First-principles data

Compound; Symmetry; Functional; Result; observed
O3PbTh; P4/mmm; DFT (r2SCAN); "mass density 9.92 g cm⁻³; decomposition energy ΔEd (compound minus competing phases) 1678 meV per atom; cohesion energy 4.79 eV atom⁻¹; N(EF) 0.83 per eV per atom"; -
Al4Li5Ru2; R-3m; DFT (PBE); "mass density 3.59 g cm⁻³; decomposition energy ΔEd (compound minus competing phases) 50 meV per atom; cohesion energy 3.54 eV atom⁻¹; N(EF) 0.45 per eV per atom"; -
Br2Mn; Pnnm; r2SCAN+U+rVV10; "mass density 4.50 g cm⁻³; decomposition energy ΔEd (compound minus competing phases) 39 meV per atom"; Br2Mn (P-3m1): density = 4.385 g/cm³ (298 K, specific gravity 25/4 C)
Li2Pt; P-3m1; DFT (r2SCAN); "mass density 8.66 g cm⁻³; decomposition energy ΔEd (compound minus competing phases) -53 meV per atom; cohesion energy 3.50 eV atom⁻¹; N(EF) 0.22 per eV per atom"; -
I3Tl; C2/m; r2SCAN+rVV10; "mass density 5.80 g cm⁻³; decomposition energy ΔEd (compound minus competing phases) 43 meV per atom; cohesion energy 2.02 eV atom⁻¹"; -
α-PbO2-type CaCl2; -; r2SCAN+rVV10; "mass density 2.26 g cm⁻³; decomposition energy ΔEd (compound minus competing phases) 8 meV per atom; cohesion energy 4.41 eV atom⁻¹"; "CaCl2 (Pnnm): cohesive energy = 1217.4 kJ/mol, or 4.2058 eV per atom (298.15 K, enthalpy of atomisation at 298 K); CaCl2 (hydrophilite, Pnnm): density = 2.2 g/cm³ (X-ray)"
BiCl3; R-3; r2SCAN+rVV10; "mass density 4.23 g cm⁻³; cohesion energy 2.79 eV atom⁻¹"; BiCl3 (Pna21): density = 4.75 g/cm³ (printed as specific gravity), cohesive energy = 951.2 kJ/mol (298 K, enthalpy of atomisation at 298.15 K)
AlFe2Si; Fm-3m; DFT (r2SCAN); "mass density 6.48 g cm⁻³; decomposition energy ΔEd (compound minus competing phases) 33 meV per atom; cohesion energy 4.64 eV atom⁻¹; N(EF) 0.63 per eV per atom"; -
BaPd2Zn2; I4/mmm; DFT (r2SCAN); "mass density 7.54 g cm⁻³; cohesion energy 3.16 eV atom⁻¹; N(EF) 0.336 per eV per atom"; -
Ti6RuRh; Pm-3; DFT (r2SCAN); "mass density 6.49 g cm⁻³; cohesion energy 5.33 eV atom⁻¹; N(EF) 1.30 per eV per atom"; -
PdTa; P4/nmm; DFT (r2SCAN); "mass density 14.56 g cm⁻³; decomposition energy ΔEd (compound minus competing phases) -10 meV per atom; cohesion energy 6.40 eV atom⁻¹; N(EF) 0.48 per eV per atom"; -
AlLa2Pt2; Immm; DFT (r2SCAN); "mass density 9.97 g cm⁻³; decomposition energy ΔEd (compound minus competing phases) 64 meV per atom; N(EF) 0.71 per eV per atom"; -